Formula; Space group; Case; Functional; Remark; Result
Si0.75Ge0.25(001) channel strained to Si with HfO2/SiO2 as gate dielectric; -; "Si atom (bonded to 1 H at 1.48 Å, 2 Si at 2.32 to 2.33 Å and 1 Ge at 2.38 Å; bonded to the added H; 1.6 Å into the Si0.75Ge0.25 from the Si0.75Ge0.25/SiO2 interface at the channel's upper face) at a Si vacancy with added 3 H (charge 0; spin moment 1 μB; 2.9 Å into the Si0.75Ge0.25 from the Si0.75Ge0.25/SiO2 interface at the channel's upper face) in a stack"; PBEsol ΔSCF on HSE06 geometries; "atoms' shifts narrowly missed their lab check; one small model of the interface; the alloy is an ordered stand-in; the frozen core made Si's shifts 12% too large in test molecules"; "initial-state part of the Si 2p shift (relative to the mean line inside the Si0.75Ge0.25 without the defect) -0.41 eV; final-state (screening) part of the Si 2p shift (relative to the mean line inside the Si0.75Ge0.25 without the defect) 0.25 eV"
zinc-blende AlAs; F-43m; Si on Al's site next to Te on As's site, charge 0, atom: Si with 3 As at 2.41 Å and 3 Al at 2.93 to 2.94 Å, part of the defect; r²SCAN ΔSCF; "such values missed their lab check; one k-point can split like atoms by about 0.3 eV; the frozen core may make Si's shifts 10 to 20% too large"; initial-state part of the Si 2p shift (relative to Si on Al's site at charge +1) -1.57 eV